1. cubic iridium(111) on an orthorhombic Ti3B4(001) substrate: r2SCAN+rVV10 interface separation energy 4.86 J m-2, shortest nearest-neighbour distance across the interface 2.43 angstrom, contact potential difference Φ(Ir) − Φ(Ti3B4) 1.82 eV